Simulation summary

| Compound | Symmetry | Method | Enthalpy of mixing ΔH_mix from the Cmcm end members CeNiAl₄ and CeNiSi₄ [meV per atom] |
|---|---|---|---|
| CeNiAlSi3 | Cmcm | DFT-PBEsol | -21.79 |